Simulation summary

| Compound | Space group | Case | observed | Functional | Remark | Calculated band gap [eV] |
|---|---|---|---|---|---|---|
| rhombohedral molybdenum triboride (MoB₃) | R3̄m | (0001) in-plane biaxial strain of +2.4% | - | HSE | - | 0.0 |
| tetragonal W₂Nb₂GeSi₇ | P4mm | - | - | HSE12 | - | 0.0 |
| LaCo2BGe | I4mm | - | - | HSE | - | 0.0 |
| ZnS | R3m | +1.5% biaxial strain in the (0001) plane | unstrained ZnS (phase not stated): band gap = 3.7 eV (bulk) | GGA-PBEsol | - | 2.0 |
| hexagonal HfCuGe | P6̄m2 | - | - | HSE | - | 0.0 |
| hexagonal zinc metatitanate | - | (0001) in-plane biaxial strain of -1.2% | unstrained ZnTiO3 (R-3): band gap = 3.1 eV | PBEsol+DMFT | - | 4.0 |
| Cs2LiAuF6 | I4/mmm | +2.25% shear strain between [110] and [001] | - | r2SCAN+D3(BJ) | - | 2.2 |
| tetragonal MnCo₂Pd | P4mm | at 3 GPa | - | PBEsol+DMFT | - | 0.0 |
| orthorhombic BaSrZn₂O₄ | Pmn2₁ | - | - | GGA-PBEsol | - | 2.2 |
| rhombohedral SiGe₃ | R3m | - | - | HSE | - | 1.0 |
| zincblende gallium antimonide | F4̄3m | - | band gap = 0.73 eV (298 K) | DD-RSH-CAM | - | 0.7 |
| trigonal NaLiCdO₂ | P3m1 | (112̄0) in-plane biaxial strain of -3% | - | DFT-LDA | - | 1.0 |
| hexagonal SrCuAs | P6₃/mmc | - | - | r2SCAN+rVV10 | doubtful: the gap is so narrow that the bands may be crossed or inverted | 0.1 |
| beta-aluminum titanate | Cmcm | -1% uniaxial deformation along [001] | - | GGA-PBEsol | - | 3.0 |
| tetragonal ZrTiPt₂Si₂ | P4̄m2 | (100) in-plane biaxial strain of -2.4% | - | B1WC | - | 1.8 |
| tetragonal tristrontium aluminate (Sr₃Al₂O₆) | I4/mmm | - | Sr3Al2O6 (Pa-3): band gap = 6.3 eV | HSE | - | 3.6 |
| tetragonal CdSnZn₂Te₄ | I4̄ | - | - | HSE12+SOC | - | 1.1 |
| tetragonal MnRh₂Al₃ | P4/mmm | (001) in-plane biaxial strain of -1.5% | - | HISS | - | 0.0 |
| orthorhombic PdAuIn | Imma | - | - | r²SCAN | - | 0.0 |
| KCuCl2 | R-3m | -1% biaxial strain in the (0001) plane | - | B1WC | - | 4.8 |
| Ta6W4CuRh | I4/mmm | - | - | HISS | - | 0.0 |
| orthorhombic tantalum pentoxide (Ta₂O₅) | Cmmm | +2.4% shear, axes [100] and [010] | unstrained Ta2O5 (phase not stated): band gap = 3.9 eV | HISS+SOC | - | 4.4 |
| TaTiSi | I4/mmm | - | - | HSE03 | - | 0.0 |
| tetragonal bismuth tantalate (BiTaO₄) | I4₁/a | - | BiTaO4 (phase not stated): band gap = 2.7 eV | DFT-LDA | - | 3.3 |